Ca8Mg2Rh(001) surface (C2/m, #12) (13.4 Å film) was studied in PET-MAD-S 1.6 (machine-learned potential), where its γ_surf equals 0.53 J/m2.

Within HSE, LaY4P5(100) surface (Immm, #71) (8.0 Å film) (remark: doubtful: it includes the strain energy of another functional's geometry) is found to have a γ_surf of 1.44 J/m2.

AgAl(001) surface (P21/m, #11) (13.3 Å film) was studied in HSEsol (remark: doubtful: it includes the strain energy of another functional's geometry), where its γ_surf equals 1.09 J/m2.

CaAgGe2(010) surface (P21/m, #11) (4.2 Å film) was studied in r²SCAN, where its γ_surf equals 0.85 J/m2.

Nb2PdSi2(100) surface (P4/mbm, #127) (9.6 Å film) was studied in HSE (remark: doubtful: it includes the strain energy of another functional's geometry), where its γ_surf equals 2.55 J/m2.

Within WC, In2GaAlTe4(100) surface (C2, #5) (7.0 Å film) (remark: doubtful: it includes the strain energy of another functional's geometry) is found to have a γ_surf of 0.38 J/m2.

ZrMnGe2(100) surface (P4/nmm, #129) (11.2 Å film) was studied in GGA-PBEsol, where its γ_surf equals 1.99 J/m2.

Within vdW-DF-cx, YGa3(111) surface (Pm-3m, #221) (14.6 Å film) (remark: doubtful: it includes the strain energy of another functional's geometry) is found to have a γ_surf of 1.15 J/m2.

Y6MoSb2(10-10) surface (P-62m, #189) (14.0 Å film) was studied in LDA (remark: doubtful: it includes the strain energy of another functional's geometry), where its γ_surf equals 1.00 J/m2.

ScNiSn(110) surface (F-43m, #216) (8.6 Å film) was studied in mBEEF (remark: doubtful: it includes the strain energy of another functional's geometry), where its γ_surf equals 1.35 J/m2.

PtPd5(010) surface (C2/m, #12) (16.5 Å film) was studied in r²SCAN, where its γ_surf equals 1.79 J/m2.

WPt2Cu(110) surface (P4/mmm, #123) (7.8 Å film) was studied in EAM (force field), where its γ_surf equals 2.27 J/m2.